crystal  space group  functional  mean atomic volume [Å³/atom]
MgFe2O3  Immm  MACE-MPA-0 (machine-learned potential)  10.6
Cu2GaBO4  I-4  HSE06 hybrid DFT  9.8
strontium lanthanum silver phosphide SrLaAg2P2  P-3m1  HSE06 hybrid DFT  23.0
Ga5InNPSb4  Pmm2  HSE06 hybrid DFT  24.6